AgMg2GaTe4 [I-42m] by HSE06 with spin-orbit coupling -> HSE06 VBM valley splitting 0.000 meV, HSE06+SOC band gap indirectness (E_dir − Eg) 0.00 eV